First-principles data

Calculations on the reaction Hf(OCH3)2* + F* + CH3OH(g) → Hf(OCH3)3* + HF(g) at a top Hf atom (originally bonded to 6 F; already out on the surface, 6.3 Å from its lattice site) on F-terminated m-HfO2(-111) (18.3 F nm⁻²) (reconstructed surface, 1.31 nm² cell) with RPBE//r²SCAN+rVV10 (remark: not checked against measurements; includes a rearrangement of the surface; the surface has many rebuilt forms, and lower ones may exist; the surface is metastable, as it has a lower form) yield a ΔE of ligand uptake of 0.44 eV.

Calculations on the reaction Ga* + F* + C2H6(g) → Ga(C2H5)* + HF(g) at a top Ga atom (originally bonded to 5 F) on non-crystalline GaF3 (1.39 nm^2 surface supercell) with ωB97M-V//r²SCAN+rVV10 (remark: not checked against measurements; one site of one small amorphous model) yield a ΔE of ligand uptake of 0.28 eV.